{"compound": "grain boundary diffusion of Ag along the Σ5 (210)[001] symmetric tilt grain boundary in fcc Cu", "method": "RPBE", "remark": "the same calculation in r2SCAN missed its lab check", "vacancy-mediated migration barrier of substitutional Ag on Cu sites along [001], as an Ag–vacancy pair [eV]": 0.95, "vacancy-mediated migration barrier of substitutional Ag on Cu sites along [1-20], as an Ag–vacancy pair [eV]": 0.95, "E_m(Ag_i) along [001], interstitial or interstitialcy [eV]": 1.14, "E_m(Ag_i) along [1-20], interstitial or interstitialcy [eV]": 1.23}